[r²SCAN-D4/SMD//B3LYP-D4] the aqueous cleavage of the Si-N bond of SiF3-N(SiH3)2 (a cluster model of silicon nitride) by OH⁻, 6 further explicit waters, etchant at 1 mol/L, associative path (remark: this method missed its lab check; ωB97M-V's Si-N barriers are far below those from measured etch rates): activation free energy at 25 °C (largest rise from the reactants or any earlier minimum) = 63.5 kJ mol⁻¹, lg(k/s⁻¹) per bond from Eyring theory at 25 °C and c(etchant) = 1 mol/L = 1.7
[r²SCAN+rVV10//rev-vdW-DF2] elementary step HCHO* ⟶ HCO* + H* on an Ir(111) surface precovered with hexafluoroacetylacetonate at 1.9 nm⁻², 1.61 nm² cell, hfac: hexafluoroacetylacetonate (remark: not checked against measurements): ΔE of reaction with adsorbates at infinite separation = -0.62 eV
[binary-encounter-Bethe (BEB) theory on G0W0 levels//ωB97X-D3(BJ)] gaseous Nb(SH)2, name: bis(sulfanyl)niobium (remark: not checked against measurements): Maxwellian electron-impact ionization rate coefficient at Te = 2 eV = 1.1e-15 m³/s, Maxwellian electron-impact ionization rate coefficient at Te = 3 eV = 6.7e-15 m³/s, Maxwellian electron-impact ionization rate coefficient at Te = 5 eV = 3.4e-14 m³/s, Maxwellian electron-impact ionization rate coefficient at Te = 10 eV = 1.4e-13 m³/s
[PBE0-D3(BJ)/SMD//B3LYP-D4] breaking of the Si-O bond in a cluster model of SiGe, SiH(GeH3)2-OH, on reaction with H3PO4 in the aqueous phase, with 3 extra water molecules treated explicitly, 1 mol L⁻¹ etchant, direct pathway involving no adduct (remark: this method missed its lab check; the change with temperature is unreliable): lg(k/s⁻¹) per bond from Eyring theory at 80 °C and c(etchant) = 1 mol/L = 2.9, lg(k/s⁻¹) per bond from Eyring theory at 160 °C and c(etchant) = 1 mol/L = 2.9